* Mo2TiSi2C5 [P3m1]: DFT-r2SCAN density of electronic states g(E) within roughly 0.2 eV on either side of the Fermi level 0.518 states/eV per atom
* HfMn2Ni9 [P4/mmm], +1.5% uniaxial strain along [100], other dimensions held: DFT-PBEsol total magnetic moment per atom 0.75 μB per atom
* C14H18Br2At2N2 [P-1]: DFT-PBEsol (remark: doubtful: the cell isn't fully relaxed) directionally averaged hole effective mass (harmonic mean) 3.785 m_e
* LaMn3O4 [Pm-3n]: DFT-PBEsol total magnetic moment per atom 1.18 μB per atom